First-principles data

* F₅MnNa₅O (space group R3m, rhombohedral): r²SCAN+U modulus of rigidity 25 GPa, E 67 GPa
* NaAlTe2 (space group C2): r2SCAN meta-GGA modulus of rigidity 4 GPa, E 10 GPa
* BiIn₂Na (space group Cmcm, orthorhombic): r²SCAN+rVV10 modulus of rigidity 7.2 GPa, E 20 GPa
* As₄Hg (space group P2₁/c, monoclinic): r²SCAN+rVV10 modulus of rigidity 11 GPa, E 31 GPa
* Ba4Sb2Te (space group I-42d): r²SCAN+rVV10 modulus of rigidity 19 GPa, E 48 GPa
* zirconium dioxide (ZrO₂) (space group C2/m, monoclinic): r2SCAN meta-GGA modulus of rigidity 48 GPa, E 133 GPa [lab value: ZrO2 (baddeleyite, P21/c): shear modulus 97 GPa; ZrO2 (phase not stated): Young's modulus 190 GPa (298 K)]
* O₄TiV₂ (space group Cm, monoclinic): r²SCAN+U modulus of rigidity 62 GPa, E 168 GPa
* zinc-blende ZnS: r2SCAN meta-GGA modulus of rigidity 36 GPa, E 93 GPa [lab value: shear modulus 31.5 GPa (cubic), Young's modulus 74.5 GPa (zinc blende)]